1. orthorhombic lanthanum titanium aluminum carbide La3Ti3Al2C2 [Fmmm]: PBEsol (remark: doubtful: the cell and its end members may not have kept one structure) Ti3AlC–La3AlC mixing energy (Pm-3m endmembers as reference) 242.6 meV atom⁻¹